Computed values

low-density non-crystalline InGaZnO$_{4}$ (mass density 4.75 g/cm³), O atom (bonded to 2 In and 1 Ga; 3.99 Å from the defect) at an O vacancy holding two H (charge +2; as one H on metal and a hydroxyl; the missing O was bonded to 1 Ga and 2 Zn; nearest metals Ga at 1.8 Å, Zn at 2.5 Å, Zn at 2.8 Å, In at 3.1 Å and Ga at 3.7 Å); HSE06 on r2SCAN geometries (remark: such values missed their lab check; a learned potential made the glass); oxygen-17 quadrupolar coupling C_Q 4.74 MHz